DFT results

We ran HSE06 on r2SCAN geometries on an O atom (bonded to 2 Ga and 1 Zn at 1.84 to 2.22 Å) in InGaZnO4 (amorphous, low density, 5.53 g/cm³) (defect-free, quenched sample 1) (remark: such values missed their lab check; a learned potential made the glass) and found that its ¹⁷O quadrupole coupling constant (C_Q) is 5.16 MHz. We ran LAK on r2SCAN geometries on an O atom (bonded to 3 In; 3.81 Å from the defect) at interstitial H (charge -1; as H on metal; nearest metals In at 1.8 Å, Zn at 1.9 Å, In at 2.7 Å, Zn at 2.8 Å and Zn at 3.6 Å) in amorphous 5:1:3 indium-gallium-zinc oxide (remark: such values missed their lab check; a learned potential made the glass; usually not the lowest form at this charge) and found that its ¹⁷O quadrupole coupling constant (C_Q) is 4.54 MHz.